According to r2SCAN, Br₃ClCs₂Ge (Immm) (-3% biaxial strain in the (001) plane, other dimensions held) has a hole mass (harmonic mean over directions) of 0.139 m_e, an energy relative to the unstrained cell of 12.33 meV/atom and a mean in-plane stress, positive in tension of -1.844 GPa.

At the r2SCAN+D3(BJ) level, 3R-CCl₂Lu₂ (-2% uniaxial strain along [1-100]) (remark: doubtful) shows a hole mass (harmonic mean over directions) of 1.005 m_e.